{"formula": "RhPtAgAl", "sg": "F-43m", "xc": "DFT-LDA", "volume per atom [Å^3/atom]": 14.5}
{"formula": "MgLa2CrO6", "sg": "R-3", "case": "+0.8% biaxial strain in the (0001) plane", "xc": "MACE-MPA-0 (machine-learned potential)", "volume per atom [Å^3/atom]": 12.3}